compound & system & theory & remark & initial-state In 1s binding-energy shift (relative to its element's mean in the defect-free film) [eV] & initial-state In 1s binding-energy shift (relative to the same atom without the defect) [eV] \\
\hline
amorphous In-Zn oxide (In:Zn = 2:1) & In atom (bonded to 5 O; 3.22 Å from the defect) at an O vacancy with one H 2.8 Å away (charge -1; as H on metal; the missing O was bonded to 3 In; the metals nearest to the vacant site are In at 1.4 Å, Zn at 2.0 Å, Zn at 2.4 Å, In at 2.5 Å and Zn at 3.2 Å) & r2SCAN & not checked against measurements; a learned potential made the glass; the structure isn't a minimum in HSE06; it may ionize in a larger cell; metals trap two of the electrons, and in HSE06 such forms are almost never as stable as charge +1; without the cell's charged background, about 0.2 eV higher per unit of positive charge; with the core hole its sign may differ & -0.11 & -0.10 \\
a-InGaO (In:Ga = 1:2) & In atom (bonded to 6 O; to 5 O without the defect; 2.80 Å from the defect) at interstitial H (charge -1; as a hydroxyl; nearest metals Ga at 2.4 Å, Ga at 2.5 Å, Ga at 2.6 Å, Ga at 2.6 Å and In at 2.8 Å) & r2SCAN & not checked against measurements; a learned potential made the glass; metals trap two of the electrons, and in HSE06 such forms are almost never as stable as charge +1; includes a lasting rearrangement of the glass; without the cell's charged background, about 0.2 eV higher per unit of positive charge; with the core hole its sign may differ & -0.36 & -0.14 \\
a-InGaO (In:Ga = 2:1) & In atom (bonded to 5 O; 3.84 Å from the defect) at an O vacancy (charge 0; the missing O was bonded to 2 In and 2 Ga; nearest metals Ga at 1.6 Å, In at 2.1 Å, Ga at 2.2 Å, In at 2.4 Å and Ga at 3.4 Å) & r2SCAN & not checked against measurements; a learned potential made the glass; the structure isn't a minimum in HSE06; with the core hole its sign may differ & 0.12 & -0.03 \\
amorphous In-Zn oxide (In:Zn = 1:2) & In atom (bonded to 6 O; to 5 O without the defect; 3.58 Å from the defect) at interstitial H (charge -1; as a hydroxyl; nearest metals In at 2.4 Å, Zn at 2.5 Å, Zn at 2.5 Å, In at 2.6 Å and Zn at 3.4 Å) & r2SCAN & not checked against measurements; a learned potential made the glass; it may ionize in a larger cell; metals trap two of the electrons, and in HSE06 such forms are almost never as stable as charge +1; without the cell's charged background, about 0.2 eV higher per unit of positive charge; with the core hole its sign may differ & -0.11 & -0.27 \\